Simulation summary

Task: estimate the PBEsol on HSE06 geometries result for Ga on Zn's site next to a vacancy of In in InGaZnO4 (space group P2/m) (Ga and Zn ordered in rows, charge -1, spin 1/2, on the In site with 6 O at a mean 2.19 Å, about Cs symmetry, nucleus: Zn with 5 O at 1.96 to 2.22 Å, 2.02 Å from the atom with the most spin) (remark: the isotropic part lacks core polarization).
Answer: isotropic hyperfine coupling constant of ⁶⁷Zn -23.4 MHz and axial component (A∥ − A_iso)/2 of the ⁶⁷Zn hyperfine tensor 5.94 MHz

Q: What does DD-PBE0 on HSE06 geometries give for a vacancy on the Zn sublattice in zincite (ZnO) (charge -1, spin 1/2, about Cs symmetry, nucleus: Zn with 4 O at 1.89 to 2.02 Å, 5.18 Å from the atom with the most spin, mean of 2 alike) (remark: the isotropic part lacks core polarization)?
A: The isotropic hyperfine coupling constant of ⁶⁷Zn is -1.03 MHz and the axial component (A∥ − A_iso)/2 of the ⁶⁷Zn hyperfine tensor is 0.16 MHz.